DFT results

crystal & case & method & remark & result \\
\hline
adsorbed CH$_3$C(CH$_3$)O on Pt(111) & - & RPBE//rev-vdW-DF2 & the same calculation in rev-vdW-DF2 missed its lab check & chemisorption or physisorption energy (negative if bound) 0.15 eV; formation energy referenced to gas-phase CH$_4$, H$_2$O and H$_2$ 3.33 eV \\
C$_2$H$_4$/Si$_{0.5}$Ge$_{0.5}$(100)-p(2×2), bare surface, buckled dimers & coverage 0.82 per nm², intact & RPBE-D3//r2SCAN+rVV10 & the same calculation in r2SCAN+rVV10 missed its lab check; one random arrangement of the alloy & E$_{slab}$+ads − E$_{slab}$ − E$_{ads}$,free -1.23 eV \\
SiMe3Cl adsorbed on bare rutile GeO2(110) & coverage 0.93 per nm², intact & HSE06-D3//r2SCAN+rVV10 & not checked against measurements; depends on the slab's thickness; at best metastable, as a reacted form is lower in r2SCAN+rVV10 & E$_{slab}$+ads − E$_{slab}$ − E$_{ads}$,free -1.06 eV \\
CH3 adsorbed on Si-terminated MnP-type RhSi(011) (axes b < a < c) precovered with 4.4 CH2CHCH2 per nm² & 1.58 nm² cell & RPBE//rev-vdW-DF2 & the same calculation in rev-vdW-DF2 missed its lab check on clean surfaces; the layer rearranges into a higher form than its reference, and a lower one may exist & chemisorption or physisorption energy (negative if bound) -1.48 eV; change in adsorption energy relative to the clean surface (positive = weaker binding) 0.77 eV \\
adsorbed CH$_2$NH on θ-CuAl$_2$(101) with mixed Al/Cu termination & - & r2SCAN+rVV10//rev-vdW-DF2 & the same calculation in rev-vdW-DF2 missed its lab check & chemisorption or physisorption energy (negative if bound) -1.87 eV; formation energy referenced to gas-phase CH$_4$, NH$_3$ and H$_2$ 0.81 eV \\
Al(CH3CH(CH2)CH3)3 adsorbed on Al-terminated RuAl(100) precovered with 6.2 CO per nm² & 1.61 nm² cell & RPBE//rev-vdW-DF2 & the same calculation in rev-vdW-DF2 missed its lab check on clean surfaces; the layer rearranges into a higher form than its reference, and a lower one may exist; an adsorbed state may be short-lived & chemisorption or physisorption energy (negative if bound) 1.43 eV \\
Ru(acac)3 adsorbed on Ru(10-15) precovered with 5.9 CO per nm² & 1.69 nm² cell, acac: acetylacetonate & rev-vdW-DF2 & this method missed its lab check on clean surfaces & chemisorption or physisorption energy (negative if bound) -4.14 eV; change in adsorption energy relative to the clean surface (positive = weaker binding) 1.46 eV \\
MoOCl4 adsorbed on Mo(321) precovered with 5.4 Al per nm² & 1.11 nm² cell & r2SCAN+rVV10//rev-vdW-DF2 & the same calculation in rev-vdW-DF2 missed its lab check on clean surfaces; an adsorbed state may be short-lived; it may split as it lands & chemisorption or physisorption energy (negative if bound) -5.61 eV; change in adsorption energy relative to the clean surface (positive = weaker binding) 1.98 eV \\
SiF$_4$ on the aminated (001) surface of monoclinic HfO$_2$, carrying 3.8 bridging NH$_2$ and 3.8 bridging OH groups per nm² & coverage 0.95 per nm², intact & ωB97M-V//r2SCAN+rVV10 & not checked against measurements; the surface is metastable, as it has a lower form & E$_{slab}$+ads − E$_{slab}$ − E$_{ads}$,free -1.34 eV \\
MoO$_2$Br$_2$ on Si-terminated tetragonal MoSi$_2$(112) with 16.9 preadsorbed Si atoms/nm² & 1.24 nm² cell & optB88-vdW//rev-vdW-DF2 & the same calculation in rev-vdW-DF2 missed its lab check on clean surfaces; the surface itself rearranges; the layer rearranges into a lower form than its reference; the layer has a lower arrangement that the search missed & chemisorption or physisorption energy (negative if bound) -2.60 eV \\
OH adsorbed on bare Ni(100) & coverage 1.04 per nm², intact & rev-vdW-DF2 & the same calculation in r2SCAN+rVV10 missed its lab check & E$_{slab}$+ads − E$_{slab}$ − E$_{ads}$,free -3.66 eV \\
Al(CH$_3$)$_2$Cl* on acac-precovered NiAl(110) (mixed Al–Ni termination, 2.4 acac ligands/nm²) & 1.64 nm² cell, acac: acetylacetonate & r2SCAN+rVV10//rev-vdW-DF2 & the same calculation in rev-vdW-DF2 missed its lab check on clean surfaces & chemisorption or physisorption energy (negative if bound) -1.24 eV \\
Ni(dmap)2 adsorbed on Ni/Si-terminated NiSi(111) precovered with 2.6 N(CH3)2 per nm² & 1.54 nm² cell, dmap: 1-dimethylamino-2-propoxide & r2SCAN+rVV10//rev-vdW-DF2 & the same calculation in rev-vdW-DF2 missed its lab check on clean surfaces; the layer rearranges into a higher form than its reference, and a lower one may exist & chemisorption or physisorption energy (negative if bound) -2.84 eV \\
GaMe3 adsorbed on fluorinated anatase TiO2(001), with 4.7 terminal F per nm² & coverage 0.78 per nm², intact & r2SCAN+rVV10 & not checked against measurements; the real surface's reconstruction is left out & E$_{slab}$+ads − E$_{slab}$ − E$_{ads}$,free -0.91 eV \\
NO adsorbed on a (111) rhodium surface already carrying 1.9 acetylacetonate groups per square nanometer & 1.57 nm² cell, acac: acetylacetonate & RPBE//rev-vdW-DF2 & the same calculation in rev-vdW-DF2 missed its lab check on clean surfaces & chemisorption or physisorption energy (negative if bound) -1.94 eV \\
SiH$_2$I$_2$* on acac-precovered CoSi(100) (mixed Co–Si termination, 2.6 acac ligands/nm²) & 1.56 nm² cell, acac: acetylacetonate & rev-vdW-DF2 & this method missed its lab check on clean surfaces; it may split as it lands & chemisorption or physisorption energy (negative if bound) -1.10 eV \\